We ran r2SCAN on r2SCAN+rVV10 geometries on a freestanding 6-cation-layer (100) slab cleaved from bulk C2/m β-Ga₂O₃ (indexed on a 12.2 × 3.0 × 5.8 Å cell, 2×1 cell, bare, doped with 1 Mg for Ga and 1 interstitial H per 35 Å² cell, dopants in the second cation layer) (remark: the same calculation in r2SCAN+rVV10 missed its lab check) and found that its energy of segregation from the centre of the film (negative if favourable) is -0.025 eV per Mg.